At the HSE level, In on Hf's site next to Ta on Hf's site in monoclinic HfO2 [P21/c] (charge +1, spin 1/2, about C1 symmetry, nucleus: Hf with 7 O at 2.03 to 2.20 Å, 2.14 Å from the atom with the most spin) shows a Voronoi atomic spin population ρ of -0.014 electrons, a N_s↑ − N_s↓ in the atom's PAW sphere of -0.001 electrons, a spin-up minus spin-down p occupation in the atom's PAW sphere of -0.001 electrons and an atomic d spin population ρ_d (PAW sphere) of -0.014 electrons. At the PBEsol on HSE06 geometries level, O on C's site next to S on C's site in 4H-SiC [P63mc] (4H polytype, charge +1, spin 1/2, on the hexagonal site of C and the hexagonal site of C, about C1 symmetry, nucleus: Si with 3 C at 1.83 to 1.85 Å and 1 S at 2.17 Å, 4.55 Å from the atom with the most spin) (remark: probably depends on the cell's size; sensitive to the k-mesh) shows a Voronoi atomic spin population ρ of 0.012 electrons.